Simulation summary

With HSE06+D3(BJ), we obtain for a two-dimensional crystal of monoclinic TaPtSe3Te in Cm, monoclinic (3 layers thick) a calculated energy band gap of 0.00 eV. With HISS, we obtain for a (10-10) slab of hexagonal ScCuGe in P-62m, hexagonal (d_slab = 5.6 Å) a calculated energy band gap of 0.00 eV. Calculations on a (100) slab of orthorhombic In4GaP4Sb in Imm2, orthorhombic (d_slab = 8.4 Å) with DFT-LDA yield a calculated energy band gap of 0.52 eV. Calculations on a (10-11) slab of trigonal Mo2Al in P-3m1, trigonal (d_slab = 4.4 Å) with HSE12s yield a calculated energy band gap of 0.00 eV. With DFT-LDA, we obtain for the (001) surface of Mg3ZnAl in C2/m (8.3 Å film) a calculated energy band gap of 0.00 eV. Calculations on a two-dimensional crystal of 1T-Ta2CS2 in P-3m1, trigonal (1L) with rVV10 yield a calculated energy band gap of 0.00 eV. Calculations on a (110) film of Sc2PdCu2 (about 12 Å thick (on the ordered crystal's own axes)) with r²SCAN yield a calculated energy band gap of 0.00 eV. With r²SCAN, we obtain for monoclinic Ba2Cu2O3 in C2/m, monoclinic a calculated energy band gap of 2.17 eV. With HSE, we obtain for SrCF in C2/m a calculated energy band gap of 5.02 eV. Calculations on a (110) slab of Fe5CoNi4 (t_film ≈ 8 Å, surface ∥ parent {310}_tet, Pt replacing the outermost Fe) with GGA-PBEsol yield a calculated energy band gap of 0.00 eV. With HSE, we obtain for the (110) surface of Ir3ZnGa2 in P4/mmm (6.4 Å film) a calculated energy band gap of 0.00 eV. With HISS, we obtain for triclinic GaSe2 in P-1, triclinic a calculated energy band gap of 1.69 eV. Calculations on a (110) slab of tetragonal Sr4CaO5 in I4/m, tetragonal (d_slab = 16.9 Å) with vdW-DF yield a calculated energy band gap of 2.65 eV. Experiment gives UO3 (phase not stated) a band gap of 2.3 eV. With PBEsol+D4, we obtain for UO3 in P212121 a calculated energy band gap of 2.14 eV. Calculations on a (100) slab of tetragonal MgZrRh in P4/nmm, tetragonal (d_slab = 16.2 Å) with DFT-LDA yield a calculated energy band gap of 0.00 eV. Calculations on tetragonal Ba2TiSe4 in I4/mmm, tetragonal with GGA-PBEsol (remark: doubtful: the cell's symmetry or starting geometry may have kept it from a lower structure) yield a calculated energy band gap of 0.00 eV. With GGA-PBEsol, we obtain for SnGe3S2Te2 in Cm a calculated energy band gap of 0.29 eV. With HSE12s, we obtain for La3Pt2Ge4 in C2/m a calculated energy band gap of 0.00 eV. Calculations on hexagonal ZrTa2 in P63/mmc, hexagonal with HSE yield a calculated energy band gap of 0.00 eV. Calculations on a (11-20) film of BaRhTeO6 (about 8 Å thick (on the ordered crystal's own axes), with S for the outermost O) with HSE yield a calculated energy band gap of 0.00 eV. With PBEsol+DMFT, we obtain for the (110) surface of Sc2IrCo in Fm-3m (4.4 Å film) a calculated energy band gap of 0.00 eV. With HSEsol, we obtain for a (110) slab of monoclinic Pd8Si2P in C2/m, monoclinic (d_slab = 7.7 Å) a calculated energy band gap of 0.00 eV. Calculations on V12AlSn3 in Fm-3 with HISS yield a calculated energy band gap of 0.00 eV. With r²SCAN, we obtain for a (100) slab of tetragonal AgCu2PSe4 in I-42m, tetragonal (d_slab = 14.3 Å) a calculated energy band gap of 1.05 eV. With SCAN, we obtain for NaSrPb3B3N6 in R-3m a calculated energy band gap of 0.38 eV. With GGA-PBEsol, we obtain for tetragonal MgCo2B2 in I4/mmm, tetragonal a calculated energy band gap of 0.00 eV. Calculations on a (001) slab of orthorhombic CrCo in Pmma, orthorhombic (d_slab = 12.9 Å) with r²SCAN yield a calculated energy band gap of 0.00 eV. Calculations on trigonal Ce2N2Se in P-3m1, trigonal with HSE12s yield a calculated energy band gap of 2.09 eV. Calculations on a (110) slab of Y8RuCu2 (ca. 10 Å thick, in the ordered crystal's own setting, outermost Y sites occupied by La) with HSE yield a calculated energy band gap of 0.00 eV. With BEEF-vdW, we obtain for cubic MgGa3 in Pm-3m, cubic a calculated energy band gap of 0.00 eV. Calculations on a (11-20) slab of trigonal W2RuIr4Cu in P3m1, trigonal (d_slab = 4.1 Å) with r²SCAN yield a calculated energy band gap of 0.00 eV. With HISS, we obtain for the (110) surface of Sc5Ag4Zn in P4/mmm (9.5 Å film) a calculated energy band gap of 0.00 eV.